At the r²SCAN+U level, rhombohedral F6 Ni1 Zr1 (space group R-3) shows an antiferromagnetic ordering temperature of 3.6 K, a magnetic ordering temperature in the mean-field approximation of 4.8 K, a Curie–Weiss temperature of -5.9 K, a magnon bandwidth W of 1.4 meV and a highest magnon speed of 0.92 km s⁻¹.
At the r²SCAN level, monoclinic Ag1 As2 Cu1 Na4 (space group C2/m) shows a mean atomic volume of 22 Å3/atom.
According to r²SCAN+rVV10, KH2ICl8 (space group P-1) has a hole band mass in a direction inclined at 2° to [001] of 0.71 m_0, an effective mass of holes at an angle of 11° to [1−10] of 3.5 m_0 and an effective mass of holes at an angle of 23° to [110] of 9.1 m_0.
At the r²SCAN level, tetragonal La2 P3 Rh4 Sc1 (space group P-4m2) shows a DOS at EF of 0.60 per eV per atom.
According to r²SCAN, triclinic Nb2 O9 Sr4 (space group P1) has an enthalpy of formation of -3.1 eV per atom.
At the r²SCAN level, rhombohedral Cu2 La3 Zn7 (space group R-3m) shows a width of the energy range where the principal components of Re ε differ in sign of 0.00 eV and an average interband contribution to Im(ε) in the 800–2500 nm range of 59.
According to r²SCAN, FeNiPd (space group C2/m) has a magnetization M of 1.4 μB/atom.
According to r²SCAN, Zr6RhPt (space group R-3) has an average Bader charge of Zr of 0.82 e, an average Bader charge of Rh of -2.28 e and an average Bader charge of Pt of -2.61 e.